First-principles data

formula & space group & experiment & theory & formation energy [eV atom⁻¹] \\
\hline
Mg17PdAl11 & #8 & - & r²SCAN & -0.08 \\
Ti6Sb2N & #164 & - & r²SCAN & -0.81 \\
C10H16O4S2 & #2 & - & r2SCAN+rVV10 & -0.34 \\
Ac3AgSiS7 & #173 & - & r²SCAN & -1.90 \\
CuPd5Te8 & #216 & - & r2SCAN+rVV10 & -0.28 \\
BaPb & #63 & formation enthalpy = -36 kcal/mol (298 K) & r²SCAN & -0.79 \\
LiSrGa & I4/mmm & - & r²SCAN & -0.36 \\
Na5NdW4O16 & #88 & - & r²SCAN & -2.52 \\